- Y2Mg2Ag (I4/mmm): DFT (r2SCAN) plasma frequency 3.87 eV, rms Fermi velocity 5.21 ×10⁵ m/s, resistivity times mean free path 18.0 ×10⁻¹⁶ Ω m², lowest plasma frequency 3.09 eV, highest plasma frequency 4.20 eV, resistivity times mean free path along best axis 15.6 ×10⁻¹⁶ Ω m²
- orthorhombic NbVNiPt (Pmmm, no. 47): DFT (r2SCAN) states at the Fermi level per eV per atom of its element (Nb 4d) 0.63, states at the Fermi level per eV per atom of its element (V 3d) 1.11, states at the Fermi level per eV per atom of its element (Ni 3d) 0.56, states at the Fermi level per eV per atom of its element (Pt 5d) 0.28
- rhombohedral MgNiCm2O6 (R-3, no. 148): r²SCAN+U sizes of spin moments (with spin-orbit coupling, Cm) 6.21 μB
- tetragonal Y4Co3Ga16 (P4/mmm, no. 123): DFT (r2SCAN) electrons per atom (filled shells, Ga 4p) 2.0, band centre from the Fermi level (filled shells, Ga 4p) -3.52 eV
- HgGaAlTe2Se2 (C2): r²SCAN+SOC valence spin splitting 10 meV, valence spin splitting coefficient α 0.42 eV Å, conduction spin splitting 7 meV, conduction spin splitting coefficient α 0.29 eV Å
- K2CdSb(SH)S3 (P-1): r²SCAN+rVV10 shifted to the HSE06 gap onset of direct absorption at 1 per μm 3.74 eV, computed onset above band gap 0.12 eV, onset of direct absorption at 10 per μm 3.91 eV, direct absorption at 589 nm 0.00 per μm, efficiency of an ideal solar cell 0.5 μm thick by direct absorption 0.5 %
- monoclinic Zr3BS2 (C2/m, no. 12): DFT (r2SCAN) shear modulus 81.5 GPa, Young's modulus 203 GPa, Poisson ratio 0.24, density 5.62 g/cm³, hydrostatic bulk modulus 132 GPa, universal anisotropy index 0.60
- tetragonal Cs2MnBr4Cl2 (I4/mmm, no. 139): r²SCAN+U+rVV10 hole mass (in the ab plane) 0.80 m_e
- ZnSc2(SeO3)4 (Pc): DFT (r2SCAN) electron density of states mass 6.8 m_e, effective density of conduction states at 300 K 4.5e+20 per cm³, distance to the next conduction band 0.00 eV, hole mass 21 m_e, hole density of states mass 16 m_e, effective density of valence states at 300 K 1.6e+21 per cm³
- trigonal Cs3ScV2O8 (P-3m1, no. 164): r²SCAN+SOC valence spin splitting 0.00 meV, valence spin splitting coefficient α 0.00 eV Å, conduction spin splitting 0.00 meV, conduction spin splitting coefficient α 0.00 eV Å
- monoclinic La6Sb2As3Se (C2/m, no. 12): r²SCAN+rVV10 mean Bader charge (La) 1.63 e, mean Bader charge (Sb) -1.60 e, mean Bader charge (As) -1.73 e, mean Bader charge (Se) -1.40 e
- Mg4Ag2Zn3 (P-3m1): DFT (r2SCAN) resistivity times mean free path along worst axis 15.1 ×10⁻¹⁶ Ω m²
- tetragonal Sr2MnPt3Si4 (P-4m2, no. 115): DFT (r2SCAN) sizes of spin moments (with spin-orbit coupling, Mn) 3.59 μB, net spin moment (with spin-orbit coupling) 3.40 μB per formula unit
- tetragonal Hf2MoGa (P4/mmm, no. 123): DFT (r2SCAN) interband ε2 (3 eV) 26, interband ε2 (5 eV) 7.8
- monoclinic SrCuScS3 (C2/m, no. 12): r²SCAN shifted to the HSE06 gap computed onset above band gap 0.96 eV, onset of direct absorption at 10 per μm 2.82 eV, direct absorption at 589 nm 0.68 per μm, efficiency of an ideal solar cell 0.5 μm thick by direct absorption 12.0 %
- monoclinic SrMg3Pt (P2_1/m, no. 11): DFT (r2SCAN) interband ε2 (0.5 eV) 103, interband ε2 (0.75 eV) 60, interband ε2 (1 eV) 36, interband ε2 (1.25 eV) 24, interband ε2 (1.5 eV) 16, interband ε2 (2 eV) 11
- monoclinic Sr3Ag8In3 (C2/m, no. 12): DFT (r2SCAN) mean Bader charge (Sr) 1.40 e, mean Bader charge (Ag) -0.50 e, mean Bader charge (In) -0.05 e
- Mn4Ni15Sb (P4/mmm): DFT (r2SCAN) net magnetic moment 1.15 μB/atom
- orthorhombic Ba5Se4Br (Immm, no. 71): r²SCAN+rVV10 mean Bader basin volume (Ba) 29.1 Å³, mean Bader basin volume (Se) 43.1 Å³, mean Bader basin volume (Br) 39.9 Å³
- orthorhombic Tl2AgNbSe4 (Fddd, no. 70): r²SCAN+rVV10 computed least direct gap with spin-orbit coupling 1.68 eV
- monoclinic La3Ni2Zn (P2_1/c, no. 14): DFT (r2SCAN) mean Bader charge (La) 1.00 e, mean Bader charge (Ni) -1.30 e, mean Bader charge (Zn) -0.40 e
- tetragonal Mn2Ni9Zn (P4/mmm, no. 123): DFT (r2SCAN) resistivity times mean free path along worst axis 12.7 ×10⁻¹⁶ Ω m², spin polarisation of current 43 %
- Ra(BF4)2 (C2/m): DFT (r2SCAN) mean Bader basin volume (Ra) 26.6 Å³, mean Bader basin volume (B) 1.0 Å³, mean Bader basin volume (F) 14.5 Å³
- MgPd3In2 (P-3m1): DFT (r2SCAN) mean interband ε2 from 800 to 2500 nm 8.1